| compound | case | functional | remark | result |
|---|---|---|---|---|
| Al2O3 on cation-terminated In0.5Ga0.5As(001) | O atom (bonded to 3 Al at 1.75 to 1.98 Å; 2.6 Å from the defect's centre; 5.8 Å into the amorphous Al2O3 from the interface) at an O vacancy (charge 0; 4.5 Å into the amorphous Al2O3 from the interface) in a stack | HSE06 | one small model of the interface; the alloy is an ordered stand-in | intrinsic-atomic-orbital (IAO) charge of O (ground state) -0.90 e |
| SiCl4 adsorbed on bare MgO(100) | coverage 0.71 per nm², intact | rev-vdW-DF2//r2SCAN+rVV10 | not checked against measurements; a bond of the surface opens | adsorption energy (negative if bound) -1.27 eV |
| Hf interstitial in a-Ta<sub>2</sub>N | relaxed from the largest voids, mean over sites | PBEsol on r2SCAN geometries | the same calculation in r2SCAN missed its lab check; a learned potential made the glass; other atoms move most in some hops; the glass settled further at some sites; single hops understate the barrier to diffusion | barrier of the easiest single hop 2.50 eV; solution energy at the easiest hop's saddle (against bulk Hf) 1.75 eV |
| non-crystalline Ga-Zn oxide of metal composition Ga:Zn = 1:1 | O atom (neighbours Ga at 1.83 Å (which has 5 O), Ga at 1.88 Å (5 O), Zn at 1.93 Å (5 O); 3.88 Å from the defect) at interstitial H (charge -1; as H on metal; nearest metals Zn at 1.6 Å, Ga at 2.2 Å, Ga at 2.4 Å, Ga at 2.9 Å and Ga at 3.0 Å) | r2SCAN | such values missed their lab check; a learned potential made the glass; usually not the lowest form at this charge | quadrupole coupling C_Q of ¹⁷O 4.06 MHz; field-gradient asymmetry η 0.81 |
| single potassium adatom on suspended monolayer ZrS<sub>2</sub> (1T polytype) without defects | - | rev-vdW-DF2 on r2SCAN+rVV10 geometries | not checked against measurements; may not be converged | barrier to pass through the sheet from where it lands 5.80 eV |
| tetragonal barium titanate | interstitial F atom (F<sub>i</sub>) | r2SCAN | the perfect host is probably unstable at 0 K; the guest may have taken a host atom's site | distance from the F atom to its nearest neighbour, Ti (charge +2) 2.10 Å |
| Mo(NH)(OH)Cl adsorbed on Mo/N-terminated β-Mo2N(001) | - | RPBE//rev-vdW-DF2 | the same calculation in rev-vdW-DF2 missed its lab check | formation energy (against Mo(s), HCl(g), NH3(g), H2O(g) and H2(g)) -1.59 eV |
| the gas-phase dissociation allyl → CH2=C=CH2 + H | parent molecule: allyl radical | B2GP-PLYP-D3(BJ)//ωB97X-D3(BJ) | not checked against measurements | bond dissociation energy at 0 K 2.36 eV |
| acid-hydrolytic rupture of the Si–N linkage of Si(NH<sub>2</sub>)<sub>2</sub>F-NHSiH<sub>3</sub> (a molecular model of silicon nitride) by H<sub>3</sub>O⁺ in aqueous media | 1 further explicit water, etchant at 1 mol/L, associative path | r2SCAN-D4/SMD//B3LYP-D4 | this method missed its lab check; probably overstates the barrier, as another protonated group would leave first; with so few waters the separated reactants lie too high, so the etchant seems too reactive; ωB97M-V's Si-N barriers are far below those from measured etch rates | Gibbs energy barrier at 25 °C (largest rise from the reactants or any minimum reached first) 66.1 kJ/mol; log10 of the Eyring rate per bond in s⁻¹ (25 °C, 1 mol/L of etchant) 1.2 |
| InGaZnO<sub>4</sub> (amorphous, low density, 4.75 g/cm³) | Ga atom (neighbours O at 1.82, 1.84 and 1.84 Å; H at 1.62 Å; nearest metal Zn at 2.71 Å; 1.62 Å from the defect) at an O vacancy holding one H (charge 0; as H on metal; the missing O was bonded to 1 In, 1 Ga and 1 Zn; nearest metals In at 1.8 Å, Zn at 2.0 Å, Ga at 2.3 Å, In at 3.7 Å and Zn at 4.1 Å) | HSE06 on r2SCAN geometries | not checked against measurements; a learned potential made the glass; this method's Ga and In couplings were 30 to 70% too small in two measured radicals; the isotropic part lacks core polarization; this form is never the stable one in HSE06 | isotropic ⁶⁹Ga hyperfine coupling 597 MHz; principal ⁶⁹Ga hyperfine value (smallest in size) 562 MHz; principal ⁶⁹Ga hyperfine value (middle in size) 563 MHz; principal ⁶⁹Ga hyperfine value (largest in size) 665 MHz |
| the reaction Ni(dmap)2* → Ni(CH3N(CH2)CH2CH(CH3)O)(dmap)* + H* on Ni(111) | dmap: 1-dimethylamino-2-propoxide | harmonic transition-state theory on RPBE//rev-vdW-DF2 | the reactant is unbound in this method, so this means little | log10 of the forward rate constant in s⁻¹ (200 °C) 2.1; log10 of the forward rate constant in s⁻¹ (300 °C) 4.0; log10 of the forward rate constant in s⁻¹ (400 °C) 5.3 |
| bare C54-TiSi2(001) | reaction [C6H6N]* + HfCl4 → Cl* + [C6H6N]HfCl3 at a full inhibitor layer of aniline (bound by aniline → C6H6N* + H*; 4.5 per nm²), less one molecule per cell,, 1.57 nm² cell, gas at 10 Pa | transition-state theory on optB88-vdW//r2SCAN+rVV10 | not checked against measurements; from a constrained structure, not a true saddle; the products lie above the transition state; the slab has a lower form; with estimated vibrations | Arrhenius activation energy of the reaction from the adsorbed state (250 °C) 0.57 eV; log10 of the rate constant of the reaction from the adsorbed state in s⁻¹ (250 °C) 7.6; log10 of the reaction probability per collision (250 °C) -4.2 |